Relaxed structures from a DFT study of these cases:
- bulk polar (Pca21) Hf0.5Zr0.5O2; ordered alloy, stress-free
- bulk bcc W; stress-free
- a shorted capacitor of polar (Pca21) Hf0.5Zr0.5O2 (001) between W(110) electrodes; 8 cation planes thick, ordered alloy, bcc W strained to fit the film, abrupt single-domain model

They can include metastable forms, forms that only their symmetry keeps from distorting, and reference structures, such as a clean host or a free molecule. Many lattices were held, and may come from another functional. Learned potentials proposed many of the starting structures, and made any amorphous part.

A periodic stack of film and electrode (24 Hf, 97 O, 55 W and 24 Zr atoms), relaxed in r2SCAN+rVV10 with its third lattice vector free:
200
Lattice="5.2453 0 0 0.0046 15.1053 0 -0.262 3.5845 31.7977" pbc="T T T"
Zr 2.549 7.537 0.01
Hf 5.121 10.016 0.075
O 0.776 6.612 0.595
O 3.403 10.988 0.64
O 3.394 0.932 0.655
O 0.776 1.549 0.752
O 3.457 5.97 0.767
O 0.832 11.613 0.806
O 1.424 8.978 1.112
O 4.031 13.598 1.142
O 4.022 3.522 1.177
O 1.379 4.032 1.177
O 4.057 8.606 1.2
O 1.392 14.089 1.162
Hf 0.182 2.604 2.484
Zr 2.807 4.919 2.516
Hf 0.182 7.601 2.461
Zr 2.782 10.011 2.478
Hf 0.183 12.702 2.49
Zr 2.797 15.052 2.464
O 1.945 6.658 3.135
O 4.57 0.912 3.183
O 1.948 1.643 3.181
O 4.581 5.937 3.206
O 4.557 10.987 3.162
O 1.934 11.701 3.202
O 3.884 3.568 3.741
O 1.234 3.98 3.738
O 3.856 8.621 3.711
O 1.207 9.003 3.684
O 3.867 13.661 3.711
O 1.232 14.063 3.722
Zr 2.465 2.595 5.036
Hf 5.094 4.938 5.026
Zr 2.47 7.633 5.002
Hf 5.085 9.979 4.991
Zr 2.469 12.677 5.021
Hf 5.088 15.015 5.007
O 3.322 0.873 5.676
O 0.688 1.618 5.699
O 3.319 5.909 5.663
O 0.699 6.652 5.692
O 3.33 10.947 5.667
O 0.691 11.685 5.69
O 1.395 9.019 6.241
O 4.034 3.571 6.271
O 1.391 3.982 6.269
O 4.041 8.602 6.252
O 4.041 13.639 6.258
O 1.391 14.053 6.258
Hf 0.181 2.616 7.541
Zr 2.803 4.964 7.547
Hf 0.19 7.658 7.532
Zr 2.811 9.989 7.537
Hf 0.185 12.68 7.532
Zr 2.807 15.021 7.543
O 1.956 1.655 8.179
O 4.588 5.939 8.2
O 1.956 6.696 8.186
O 4.583 10.967 8.211
O 1.96 11.723 8.173
O 4.583 16.006 8.211
O 3.884 3.582 8.79
O 1.237 3.994 8.79
O 3.888 8.608 8.792
O 1.243 9.032 8.795
O 3.885 13.642 8.787
O 1.24 14.058 8.786
Zr 2.468 2.607 10.058
Hf 5.089 4.956 10.055
Zr 2.463 7.652 10.078
Hf 5.082 9.974 10.067
Zr 2.466 12.665 10.065
Hf 5.089 15.007 10.051
O 0.681 1.632 10.707
O 3.306 5.903 10.684
O 0.68 6.679 10.722
O 3.305 10.925 10.696
O 0.673 11.708 10.699
O 3.316 15.973 10.695
O 4.028 3.574 11.312
O 1.388 3.991 11.306
O 4.024 8.597 11.333
O 1.379 9.033 11.346
O 4.031 13.634 11.311
O 1.383 14.059 11.31
Hf 0.187 2.616 12.551
Zr 2.81 4.964 12.58
Hf 0.192 7.66 12.595
Zr 2.819 9.999 12.615
Hf 0.187 12.671 12.571
Zr 2.812 15.013 12.572
O 1.996 11.776 13.143
O 1.956 1.656 13.185
O 4.62 5.894 13.189
O 1.987 6.723 13.184
O 4.632 10.917 13.19
O 4.598 15.994 13.211
O 3.9 3.548 13.846
O 1.256 3.985 13.825
O 3.897 13.629 13.835
O 1.248 14.075 13.845
O 3.918 8.581 13.869
O 1.264 9.045 13.909
Zr 2.457 2.554 15.075
Hf 5.08 4.902 15.059
Zr 2.453 7.638 15.114
Hf 5.059 9.977 15.129
Zr 2.433 12.721 15.085
Hf 5.067 15.033 15.076
O 3.24 10.911 15.521
O 3.322 5.879 15.621
O 0.666 6.666 15.65
O 0.657 11.753 15.592
O 3.262 15.913 15.644
O 0.653 16.736 15.746
O 3.978 3.597 16.43
O 1.373 3.894 16.353
O 3.921 8.647 16.402
O 4 13.618 16.386
O 1.29 14.133 16.421
O 1.286 8.941 16.53
Hf 0.01 7.5 17.548
Zr 2.706 10.121 17.49
Hf 0.199 12.716 17.542
Hf 0.165 2.67 17.608
Zr 2.736 4.938 17.587
O 4.785 10.761 17.741
Zr 2.866 14.882 17.667
O 2.165 12.078 17.825
O 0.809 5.682 18.025
O 3.376 6.805 18.072
O 4.134 16.349 18.106
O 1.501 16.378 18.493
W 4.933 10.513 19.684
W 2.331 12.421 19.874
W 0.808 5.325 20.022
W 3.268 6.739 20.101
W 1.429 2.658 20.187
W 3.73 3.981 20.198
W 4.503 13.653 20.166
W 1.659 15.015 20.188
W 4.132 16.312 20.158
W 0.339 8.1 20.326
W 2.712 9.449 20.277
O 0.156 11.548 21.29
W 3.603 11.539 22.335
W -0.112 3.307 22.356
W 2.258 4.675 22.352
W 4.632 6.013 22.372
W 1.768 7.366 22.392
W 4.119 8.745 22.413
W 1.268 10.152 22.393
W 0.889 13.031 22.443
W 3.206 14.317 22.378
W 0.352 15.694 22.384
W 2.739 17.038 22.393
W 3.682 3.985 24.585
W 0.812 5.343 24.572
W 3.2 6.726 24.571
W 0.332 8.103 24.582
W 2.704 9.48 24.593
W -0.153 10.858 24.592
W 2.252 12.232 24.58
W 4.649 13.613 24.581
W 1.792 15.008 24.626
W 4.165 16.36 24.616
W 1.306 17.729 24.584
W -0.149 3.308 26.84
W 2.232 4.659 26.776
W 4.644 6.045 26.761
W 1.767 7.413 26.767
W 4.14 8.801 26.795
W 1.288 10.179 26.814
W 3.677 11.516 26.83
W 0.814 12.896 26.798
W 3.196 14.273 26.805
W 0.352 15.695 26.838
W 2.729 17.045 26.833
W 3.639 4.072 28.931
W 3.162 6.638 28.85
W 0.392 8.148 28.866
W 4.704 13.617 28.927
W 1.875 14.919 28.877
W 0.727 5.353 29.04
W 2.726 9.397 29.045
W 2.212 12.085 29.028
W 1.279 17.834 29.037
W -0.229 10.717 29.055
W 4.15 16.25 29.092
O 1.113 13.544 30.288
O 3.952 12.296 30.391
O 3.107 17.774 30.398
O 0.43 6.932 30.551
O 3.041 7.818 30.563
O 0.334 16.953 30.64
Zr 2.159 6.189 31.743
Hf 4.793 8.492 31.736
Zr 2.182 16.242 31.739
Hf 4.821 18.626 31.773
